Calculated properties

Calculations on B replacing Zr in monoclinic ZrO<sub>2</sub> (space group P2<sub>1</sub>/c, monoclinic) (charge -1, B relaxed off the site, like an interstitial beside a vacancy, no free-carrier scattering, 1e20 defects/cm³, 300 K, relaxation-time approximation) with HSE06 (partly with r²SCAN force constants) + T-matrix and Boltzmann transport (remark: the same calculation in r2SCAN missed its lab check on dopants that give free carriers; the defect's scattering is probably a little low; the host's anharmonic force constants fit less well than usual) yield a mean free path below which phonons carry 50% of the heat of 20 nm.
With r²SCAN + T-matrix and Boltzmann transport, we obtain for Ti on Ga's site in ZnInGaO4 (space group R3m) (ordered model, charge +1, no free-carrier scattering, 1e20 defects/cm³, 300 K, relaxation-time approximation) (remark: this method missed its lab check on dopants that give free carriers; the defect's scattering is probably a little low; the real, disordered material conducts heat much less well) a mean free path below which phonons carry 50% of the heat of 160 nm.